We ran r²SCAN on In2Au4MgBa (R-3m) and found that its zz component of the Ba electric-field-gradient tensor in its principal axis system is -2.39 ×10²¹ V/m², its asymmetry parameter of the electric field gradient at Ba is 0.00, its Ba quadrupolar coupling magnitude is 13.6 MHz, its max. NQR freq. (Ba) is 6.81 MHz, its zz component of the Mg electric-field-gradient tensor in its principal axis system is 0.90 ×10²¹ V/m² and its asymmetry parameter of the electric field gradient at Mg is 0.00.
When WRb2Br2Cl4 (I4/mmm) is calculated with r2SCAN+U+rVV10, the zz component of the Br electric-field-gradient tensor in its principal axis system is 26.5 ×10²¹ V/m², the asymmetry parameter of the electric field gradient at Br is 0.00, the Br quadrupolar coupling magnitude is 198 MHz, the max. NQR freq. (Br) is 99.0 MHz, the zz component of the Cl electric-field-gradient tensor in its principal axis system is 11.2 ×10²¹ V/m² and the asymmetry parameter of the electric field gradient at Cl is 0.48.
We ran r²SCAN on BiZnAg2 (P4/mmm) and found that its zz component of the Bi electric-field-gradient tensor in its principal axis system is 11.5 ×10²¹ V/m², its asymmetry parameter of the electric field gradient at Bi is 0.00, its Bi quadrupolar coupling magnitude is 117 MHz and its max. NQR freq. (Bi) is 19.5 MHz.
We ran r2SCAN+U on YNiPuO6 (P-31c) and found that its zz component of the O electric-field-gradient tensor in its principal axis system is 4.42 ×10²¹ V/m², its asymmetry parameter of the electric field gradient at O is 0.99, its O quadrupolar coupling magnitude is 2.73 MHz and its max. NQR freq. (O) is 0.725 MHz.